Calculated properties

| Crystal | Case | Method | Remark | a_iso(²⁷Al) [MHz] | b(²⁷Al) = (A∥ − A_iso)/2 [MHz] |
|---|---|---|---|---|---|
| α-Al2O3 | (Ga_Al + H_i) complex, charge 0, spin 1/2, about C3 symmetry, nucleus: Al with 6 O at 1.85 to 1.99 Å, 2.79 Å from the atom with the most spin, mean of 6 alike | DD-PBE0 on HSE06 geometries | this charge is never the stable one; the isotropic part lacks core polarization | -2.94 | 0.66 |
| AlN | (Mg_Al + Zn_Al) complex, charge +1, spin 3/2, about C1 symmetry, nucleus: Al with 4 N at 1.87 to 1.91 Å, 1.91 Å from the atom with the most spin, mean of 2 alike | DFT-HSE06 | the ground state is unsure; the isotropic part lacks core polarization | -8.52 | 0.37 |